DFT results

Task: estimate the r2SCAN+rVV10 result for trigonal Ge3SiC2 (P3m1) (under 0.5 GPa pressure).
Answer: N(E) within ~0.2 eV of EF 0.261 states/eV per atom

Task: estimate the PBE result for CeZn5 (P6/mmm) (+2.4% biaxial strain in the (11-20) plane) (remark: doubtful: the pseudopotential, basis or grid may have caused an error).
Answer: N(E) within ~0.2 eV of EF 0.358 states/eV per atom, electron spin polarization in an energy window around EF 5.35 % and highest spin moment of any atom 1.017 Bohr magnetons

Task: estimate the PBE result for PtNi5 (Cmmm) (-1% uniaxial strain along [001]).
Answer: N(E) within ~0.2 eV of EF 1.638 states/eV per atom, electron spin polarization in an energy window around EF -75.25 %, highest spin moment of any atom 0.685 Bohr magnetons, strain energy Es 0.641 meV/atom and axial stress under uniaxial loading (tensile positive) -1.541 GPa

Task: estimate the LDA result for tetragonal Bi3Au (P4/mmm) (remark: doubtful).
Answer: N(E) within ~0.2 eV of EF 0.405 states/eV per atom, average Fermi velocity 11.06 10⁵ m/s and energy relative to the Fm-3m phase -23.03 meV/atom

Task: estimate the PBEsol result for Au (Fm-3m).
Answer: N(E) within ~0.2 eV of EF 0.284 states/eV per atom, average Fermi velocity 13.36 10⁵ m/s, G_Hill 23.83 GPa, E_Hill 68.39 GPa, elastic stiffness c11 192.5 GPa and elastic stiffness c12 165.9 GPa
As measured, it has a shear modulus of 28.2 GPa (polycrystal), a Young's modulus of 78.5 GPa (fcc), a C11 of 186 GPa (single crystal, 298 K, adiabatic) and a C12 of 164 GPa (single crystal, 298 K, adiabatic).

Q: What does PBEsol+SOC give for cubic AlAgNi2 (Fm-3m)?
A: The N(E) within ~0.2 eV of EF is 0.581 states/eV per atom and the average Fermi velocity is 5.117 10⁵ m/s.

Task: estimate the r2SCAN result for MoCo (Pm-3m).
Answer: N(E) within ~0.2 eV of EF 0.763 states/eV per atom, average Fermi velocity 5.054 10⁵ m/s, electron spin polarization in an energy window around EF 17.72 %, highest spin moment of any atom 1.836 Bohr magnetons and energy relative to the P4/mmm phase 34.25 meV/atom

Task: estimate the vdW-DF-cx result for Ta4AsBr (P4mm).
Answer: N(E) within ~0.2 eV of EF 0.605 states/eV per atom

Task: estimate the LDA result for C40 tantalum disilicide.
Answer: N(E) within ~0.2 eV of EF 0.358 states/eV per atom

Task: estimate the PBEsol result for tetragonal Pt2ThGe2 (I4/mmm).
Answer: N(E) within ~0.2 eV of EF 0.488 states/eV per atom

Task: estimate the PBE+D3 result for trigonal HgSrBaAs2 (P3m1) (remark: doubtful).
Answer: N(E) within ~0.2 eV of EF 0.109 states/eV per atom

Q: What does WC give for tetragonal MnNbN (I41md) ((001) in-plane biaxial strain of +2%)?
A: The N(E) within ~0.2 eV of EF is 0.579 states/eV per atom and the highest spin moment of any atom is 2.173 Bohr magnetons.

Task: estimate the r2SCAN result for cubic Mo2WNb (Fm-3m).
Answer: N(E) within ~0.2 eV of EF 0.467 states/eV per atom and average Fermi velocity 7.301 10⁵ m/s

Q: What does r2SCAN give for hexagonal Al2Th (P6/mmm) (+2.4% uniaxial deformation along [0001])?
A: The N(E) within ~0.2 eV of EF is 0.201 states/eV per atom, the strain energy Es is 3.786 meV/atom and the axial stress under uniaxial loading (tensile positive) is 2.088 GPa.

Q: What does PBE give for rhombohedral Ga3InP2Sb2 (R3m) (same cell size and shape as InAl3P2Sb2) (remark: doubtful)?
A: The N(E) within ~0.2 eV of EF is 0.035 states/eV per atom.

Q: What does r2SCAN give for wurtzite gallium bismuthide (P63mc) (remark: doubtful)?
A: The N(E) within ~0.2 eV of EF is 0.033 states/eV per atom.

Task: estimate the r2SCAN+rVV10 result for rhombohedral InBAsSb (R3m).
Answer: N(E) within ~0.2 eV of EF 0.337 states/eV per atom and average Fermi velocity 7.784 10⁵ m/s

Q: What does rev-vdW-DF2 give for monoclinic Pd2GeSi (P21) ((001) in-plane biaxial strain of -1.6%)?
A: The N(E) within ~0.2 eV of EF is 0.289 states/eV per atom.

Task: estimate the PBE result for tetragonal Ni3PdFe3Mn (P4mm) (+0.5% uniaxial deformation along [110]).
Answer: N(E) within ~0.2 eV of EF 0.764 states/eV per atom, electron spin polarization in an energy window around EF -53.01 %, highest spin moment of any atom 3.483 Bohr magnetons, strain energy Es 0.115 meV/atom and axial stress under uniaxial loading (tensile positive) 0.613 GPa

Task: estimate the PBE result for monoclinic RuZrGe2Si2 (C2) (-2% uniaxial deformation along [010]) (remark: doubtful: the average over energy may be far from the value at the Fermi level itself, and can even change the other way).
Answer: N(E) within ~0.2 eV of EF 0.291 states/eV per atom

Task: estimate the PBE result for rhombohedral Si2CGe (R3m) (+0.75% uniaxial deformation along [11-20]).
Answer: N(E) within ~0.2 eV of EF 0.210 states/eV per atom, strain energy Es 0.079 meV/atom and axial stress under uniaxial loading (tensile positive) 0.597 GPa

Q: What does RPBE give for hexagonal TiZr6Te2 (P-62m) (same cell size and shape as Zr6FeTe2)?
A: The N(E) within ~0.2 eV of EF is 0.776 states/eV per atom.

Q: What does PBEsol give for monoclinic MoWHf2N4 (C2/m) (under 3 GPa pressure)?
A: The N(E) within ~0.2 eV of EF is 0.239 states/eV per atom.

Q: What does PBE give for rhombohedral Al2Cu3Ag3 (R-3m) ((0001) in-plane biaxial strain of -3.6%) (remark: doubtful: the k-mesh, or the interpolation on it, may be too coarse)?
A: The N(E) within ~0.2 eV of EF is 0.265 states/eV per atom.